DFT results

crystal & case & functional & remark & number of delocalized host-band carriers per dopant atom \\
\hline
Zn-doped 3C-SiC (F-43m, 7.6×10²⁰ cm⁻³, 1.56% of C sites substituted) & regularly spaced neutral dopants, constrained to the pristine r2SCAN cell, no SO coupling & TASK on r2SCAN geometries & not checked against measurements; one dopant per cell can't show mixed charge states & 0.00 \\